Relaxed structures from a DFT study of SiIOH adsorbed on Mo/Si-terminated tetragonal MoSi2(110)

They can include metastable forms and reference structures, such as a clean host or a free molecule. Learned potentials proposed many of the starting structures, and made any amorphous part.

A slab (HIMo28OSi57), relaxed in rev-vdW-DF2 with the first 42 atoms held:
88
Lattice="12.0174 0 0 -6.0044 10.4182 0 0 0 25" pbc="T T F"
Si 10.746 0.245 6
Mo 8.155 0.744 6
Si 5.564 1.243 6
Si 3.021 1.733 6
Mo 0.43 2.232 6
Si 9.857 2.732 6
Si 7.314 3.222 6
Mo 4.723 3.721 6
Si 2.132 4.22 6
Si -0.411 4.71 6
Mo -3.002 5.209 6
Si 6.424 5.708 6
Si 3.881 6.198 6
Mo 1.29 6.697 6
Si -1.301 7.197 6
Si -3.844 7.686 6
Mo 5.583 8.186 6
Si 2.992 8.685 6
Si 0.449 9.175 6
Mo -2.142 9.674 6
Si -4.733 10.173 6
Mo 0 0 8.274
Si 9.426 0.499 8.274
Si 6.884 0.989 8.274
Mo 4.293 1.488 8.274
Si 1.702 1.988 8.274
Si -0.841 2.477 8.274
Mo 8.585 2.977 8.274
Si 5.994 3.476 8.274
Si 3.451 3.966 8.274
Mo 0.86 4.465 8.274
Si -1.731 4.964 8.274
Si 7.744 5.454 8.274
Mo 5.153 5.953 8.274
Si 2.562 6.452 8.274
Si 0.019 6.942 8.274
Mo -2.572 7.441 8.274
Si 6.854 7.941 8.274
Si 4.312 8.431 8.274
Mo 1.721 8.93 8.274
Si -0.871 9.429 8.274
Si -3.413 9.919 8.274
Si 10.73 0.249 10.55
Mo 8.155 0.739 10.516
Mo 0.424 2.236 10.508
Mo 4.723 3.732 10.497
Mo 9.014 5.203 10.501
Mo 1.299 6.701 10.517
Mo 5.585 8.178 10.509
Si 0.47 9.171 10.544
Si -4.751 10.179 10.545
Si 5.561 1.251 10.599
Si 3.023 1.739 10.603
Si 9.857 2.736 10.561
Si 7.307 3.223 10.559
Si 2.135 4.215 10.559
Si -0.415 4.712 10.561
Si 6.431 5.707 10.563
Si 3.882 6.193 10.564
Si -1.306 7.189 10.592
Si -3.843 7.681 10.6
Si 3.014 8.678 10.562
Mo -2.145 9.676 10.596
Mo 11.965 0.01 12.694
Mo 8.583 2.993 12.704
Mo 0.861 4.468 12.707
Mo 5.152 5.928 12.712
Si 9.392 0.533 12.823
Si 6.933 1.01 12.842
Mo 4.3 1.502 12.789
Si 1.643 1.993 12.836
Si -0.831 2.478 12.817
Si 5.97 3.461 12.797
Si 3.468 3.939 12.802
Si -1.755 4.982 12.804
Si 7.775 5.47 12.801
Si 2.55 6.419 12.804
Si 0.065 6.9 12.831
Mo -2.567 7.444 12.777
Si 4.349 8.418 12.817
Mo 1.757 8.918 12.756
Si -0.705 9.356 12.798
Si 6.788 7.936 12.857
Si -3.613 9.921 12.853
Si -2.092 9.819 14.528
I 1.467 8.939 15.562
O -2.195 9.731 16.173
H -1.347 9.512 16.606

A slab (HIMo28OSi57), relaxed in rev-vdW-DF2 with the first 42 atoms held:
88
Lattice="12.0174 0 0 -6.0044 10.4182 0 0 0 25" pbc="T T F"
Si 10.746 0.245 6
Mo 8.155 0.744 6
Si 5.564 1.243 6
Si 3.021 1.733 6
Mo 0.43 2.232 6
Si 9.857 2.732 6
Si 7.314 3.222 6
Mo 4.723 3.721 6
Si 2.132 4.22 6
Si -0.411 4.71 6
Mo -3.002 5.209 6
Si 6.424 5.708 6
Si 3.881 6.198 6
Mo 1.29 6.697 6
Si -1.301 7.197 6
Si -3.844 7.686 6
Mo 5.583 8.186 6
Si 2.992 8.685 6
Si 0.449 9.175 6
Mo -2.142 9.674 6
Si -4.733 10.173 6
Mo 0 0 8.274
Si 9.426 0.499 8.274
Si 6.884 0.989 8.274
Mo 4.293 1.488 8.274
Si 1.702 1.988 8.274
Si -0.841 2.477 8.274
Mo 8.585 2.977 8.274
Si 5.994 3.476 8.274
Si 3.451 3.966 8.274
Mo 0.86 4.465 8.274
Si -1.731 4.964 8.274
Si 7.744 5.454 8.274
Mo 5.153 5.953 8.274
Si 2.562 6.452 8.274
Si 0.019 6.942 8.274
Mo -2.572 7.441 8.274
Si 6.854 7.941 8.274
Si 4.312 8.431 8.274
Mo 1.721 8.93 8.274
Si -0.871 9.429 8.274
Si -3.413 9.919 8.274
Mo 8.149 0.747 10.508
Mo 0.431 2.244 10.498
Mo 4.721 3.714 10.501
Mo -2.994 5.212 10.517
Mo 1.292 6.689 10.509
Si -3.823 7.683 10.544
Si 2.974 8.691 10.545
Si 0.433 9.179 10.549
Mo -2.142 9.668 10.516
Si 10.748 0.251 10.603
Si 5.564 1.247 10.561
Si 3.015 1.734 10.559
Si 9.86 2.726 10.559
Si 7.31 3.224 10.561
Si 2.139 4.218 10.563
Si -0.41 4.705 10.564
Si 6.419 5.7 10.592
Si 3.882 6.192 10.599
Si -1.278 7.19 10.562
Mo 5.58 8.187 10.596
Si -4.736 10.18 10.599
Mo 4.291 1.504 12.704
Mo 8.585 2.979 12.707
Mo 0.86 4.439 12.712
Mo 1.668 8.94 12.694
Mo 0.008 0.014 12.79
Si 9.368 0.505 12.836
Si 6.894 0.99 12.817
Si 1.678 1.972 12.797
Si -0.825 2.45 12.802
Si 5.969 3.493 12.804
Si 3.482 3.981 12.801
Si -1.742 4.931 12.805
Si 7.79 5.411 12.831
Mo 5.158 5.955 12.777
Si 0.057 6.93 12.818
Mo -2.535 7.429 12.755
Si 7.02 7.865 12.799
Si -0.905 9.462 12.823
Si -3.364 9.94 12.842
Si 2.496 6.447 12.858
Si 4.112 8.431 12.853
Si 5.634 8.336 14.528
I -2.827 7.455 15.562
O 5.519 8.231 16.172
H 6.363 8.005 16.609

A slab (HIMo28OSi57), relaxed in rev-vdW-DF2 with the first 42 atoms held:
88
Lattice="12.0174 0 0 -6.0044 10.4182 0 0 0 25" pbc="T T F"
Si 10.746 0.245 6
Mo 8.155 0.744 6
Si 5.564 1.243 6
Si 3.021 1.733 6
Mo 0.43 2.232 6
Si 9.857 2.732 6
Si 7.314 3.222 6
Mo 4.723 3.721 6
Si 2.132 4.22 6
Si -0.411 4.71 6
Mo -3.002 5.209 6
Si 6.424 5.708 6
Si 3.881 6.198 6
Mo 1.29 6.697 6
Si -1.301 7.197 6
Si -3.844 7.686 6
Mo 5.583 8.186 6
Si 2.992 8.685 6
Si 0.449 9.175 6
Mo -2.142 9.674 6
Si -4.733 10.173 6
Mo 0 0 8.274
Si 9.426 0.499 8.274
Si 6.884 0.989 8.274
Mo 4.293 1.488 8.274
Si 1.702 1.988 8.274
Si -0.841 2.477 8.274
Mo 8.585 2.977 8.274
Si 5.994 3.476 8.274
Si 3.451 3.966 8.274
Mo 0.86 4.465 8.274
Si -1.731 4.964 8.274
Si 7.744 5.454 8.274
Mo 5.153 5.953 8.274
Si 2.562 6.452 8.274
Si 0.019 6.942 8.274
Mo -2.572 7.441 8.274
Si 6.854 7.941 8.274
Si 4.312 8.431 8.274
Mo 1.721 8.93 8.274
Si -0.871 9.429 8.274
Si -3.413 9.919 8.274
Mo 8.159 0.772 10.55
Mo 0.433 2.229 10.512
Mo 4.714 3.718 10.51
Si -0.392 4.705 10.537
Mo 9.011 5.202 10.525
Si 6.402 5.706 10.537
Mo 1.292 6.697 10.516
Mo 5.582 8.184 10.516
Mo -2.143 9.654 10.533
Si 10.746 0.243 10.581
Si 5.564 1.238 10.578
Si 3.02 1.724 10.565
Si 9.873 2.736 10.552
Si 7.296 3.228 10.565
Si 2.139 4.216 10.565
Si 3.871 6.201 10.566
Si -1.292 7.198 10.576
Si -3.849 7.687 10.58
Si 2.99 8.693 10.575
Si 0.452 9.179 10.578
Si -4.731 10.168 10.575
Mo 4.286 1.475 12.716
Mo 0.865 4.454 12.706
Si -1.663 4.95 12.718
Si 7.679 5.499 12.727
Mo 5.142 5.938 12.706
Mo 1.728 8.945 12.731
Mo 6.013 10.415 12.729
Si 1.693 1.982 12.82
Si -0.789 2.465 12.835
Mo 8.599 3.058 12.789
Si 5.929 3.463 12.843
Si 3.469 3.953 12.83
Si 2.529 6.458 12.838
Si 0.074 6.951 12.832
Mo -2.57 7.39 12.77
Si 6.805 7.954 12.838
Si 4.33 8.415 12.831
Si -3.38 9.905 12.848
Si 9.4 0.529 12.873
Si 6.92 0.994 12.881
Si -0.902 9.439 12.851
Si 8.44 4.061 14.947
I -2.747 6.543 15.549
O 7.532 3.931 16.327
H 7.038 3.095 16.409

A slab (HIMo28OSi57), relaxed in rev-vdW-DF2 with the first 42 atoms held:
88
Lattice="12.0174 0 0 -6.0044 10.4182 0 0 0 25" pbc="T T F"
Si 10.746 0.245 6
Mo 8.155 0.744 6
Si 5.564 1.243 6
Si 3.021 1.733 6
Mo 0.43 2.232 6
Si 9.857 2.732 6
Si 7.314 3.222 6
Mo 4.723 3.721 6
Si 2.132 4.22 6
Si -0.411 4.71 6
Mo -3.002 5.209 6
Si 6.424 5.708 6
Si 3.881 6.198 6
Mo 1.29 6.697 6
Si -1.301 7.197 6
Si -3.844 7.686 6
Mo 5.583 8.186 6
Si 2.992 8.685 6
Si 0.449 9.175 6
Mo -2.142 9.674 6
Si -4.733 10.173 6
Mo 0 0 8.274
Si 9.426 0.499 8.274
Si 6.884 0.989 8.274
Mo 4.293 1.488 8.274
Si 1.702 1.988 8.274
Si -0.841 2.477 8.274
Mo 8.585 2.977 8.274
Si 5.994 3.476 8.274
Si 3.451 3.966 8.274
Mo 0.86 4.465 8.274
Si -1.731 4.964 8.274
Si 7.744 5.454 8.274
Mo 5.153 5.953 8.274
Si 2.562 6.452 8.274
Si 0.019 6.942 8.274
Mo -2.572 7.441 8.274
Si 6.854 7.941 8.274
Si 4.312 8.431 8.274
Mo 1.721 8.93 8.274
Si -0.871 9.429 8.274
Si -3.413 9.919 8.274
Mo 8.156 0.744 10.52
Si 3.042 1.731 10.537
Mo 0.427 2.241 10.528
Si 9.838 2.741 10.54
Mo 4.726 3.721 10.512
Mo 9.008 5.215 10.509
Mo 1.286 6.67 10.549
Mo 5.585 8.203 10.533
Mo -2.138 9.675 10.511
Si 10.74 0.243 10.581
Si 5.576 1.239 10.566
Si 7.306 3.226 10.566
Si 2.145 4.211 10.551
Si -0.431 4.71 10.566
Si 6.423 5.715 10.567
Si 3.882 6.204 10.577
Si -1.299 7.197 10.579
Si -3.846 7.692 10.569
Si 2.99 8.681 10.58
Si 0.453 9.167 10.576
Si -4.726 10.171 10.575
Mo 4.307 1.497 12.706
Si 1.776 1.976 12.719
Si -0.913 2.455 12.735
Mo 8.585 2.995 12.707
Mo 5.151 5.959 12.719
Mo -2.575 7.451 12.722
Mo 1.717 8.914 12.733
Mo 0.021 0.04 12.769
Si 9.374 0.491 12.847
Si 6.921 0.987 12.841
Si 5.973 3.484 12.828
Si 3.502 3.965 12.837
Mo 0.844 4.389 12.784
Si -1.787 4.995 12.84
Si 7.752 5.46 12.823
Si 6.827 7.938 12.843
Si 4.351 8.427 12.847
Si -0.893 9.435 12.828
Si -3.366 9.909 12.823
Si 2.524 6.441 12.873
Si 0.047 6.921 12.88
Si 0.286 3.541 14.941
I 0.223 0.859 15.557
O -0.642 4.064 16.203
H -1.069 3.418 16.791

A slab (HIMo28OSi57), relaxed in rev-vdW-DF2 with the first 42 atoms held:
88
Lattice="12.0174 0 0 -6.0044 10.4182 0 0 0 25" pbc="T T F"
Si 10.746 0.245 6
Mo 8.155 0.744 6
Si 5.564 1.243 6
Si 3.021 1.733 6
Mo 0.43 2.232 6
Si 9.857 2.732 6
Si 7.314 3.222 6
Mo 4.723 3.721 6
Si 2.132 4.22 6
Si -0.411 4.71 6
Mo -3.002 5.209 6
Si 6.424 5.708 6
Si 3.881 6.198 6
Mo 1.29 6.697 6
Si -1.301 7.197 6
Si -3.844 7.686 6
Mo 5.583 8.186 6
Si 2.992 8.685 6
Si 0.449 9.175 6
Mo -2.142 9.674 6
Si -4.733 10.173 6
Mo 0 0 8.274
Si 9.426 0.499 8.274
Si 6.884 0.989 8.274
Mo 4.293 1.488 8.274
Si 1.702 1.988 8.274
Si -0.841 2.477 8.274
Mo 8.585 2.977 8.274
Si 5.994 3.476 8.274
Si 3.451 3.966 8.274
Mo 0.86 4.465 8.274
Si -1.731 4.964 8.274
Si 7.744 5.454 8.274
Mo 5.153 5.953 8.274
Si 2.562 6.452 8.274
Si 0.019 6.942 8.274
Mo -2.572 7.441 8.274
Si 6.854 7.941 8.274
Si 4.312 8.431 8.274
Mo 1.721 8.93 8.274
Si -0.871 9.429 8.274
Si -3.413 9.919 8.274
Mo 8.159 0.746 10.523
Mo 0.435 2.231 10.507
Mo 4.716 3.726 10.514
Mo 1.29 6.7 10.509
Mo 5.577 8.176 10.529
Mo -2.14 9.675 10.502
Si 10.744 0.243 10.575
Si 5.566 1.24 10.562
Si 3.019 1.73 10.56
Si 9.87 2.722 10.569
Si 7.308 3.22 10.578
Si 2.136 4.219 10.563
Si -0.409 4.708 10.569
Mo 9.018 5.2 10.562
Si 6.409 5.702 10.564
Si 3.864 6.199 10.571
Si -1.295 7.199 10.572
Si -3.841 7.699 10.572
Si 2.994 8.685 10.573
Si 0.449 9.174 10.563
Si -4.732 10.177 10.564
Mo 0 0.006 12.72
Mo 4.285 1.484 12.707
Mo 0.87 4.459 12.707
Mo -2.552 7.468 12.73
Mo 1.722 8.932 12.717
Si 9.404 0.52 12.849
Si 6.897 0.976 12.832
Si 1.688 1.997 12.815
Si -0.801 2.477 12.826
Mo 8.56 2.964 12.776
Si 5.949 3.428 12.807
Si 3.461 3.949 12.828
Si 7.729 5.611 12.774
Mo 5.159 5.935 12.769
Si 2.531 6.446 12.828
Si 0.055 6.936 12.832
Si 6.812 7.994 12.837
Si 4.326 8.431 12.836
Si -0.881 9.444 12.802
Si -3.391 9.912 12.802
Si -1.693 4.971 12.86
Si 8.379 4.409 14.753
I 5.907 5.53 15.522
O 9.122 4.825 16.179
H -2.077 4.337 16.372
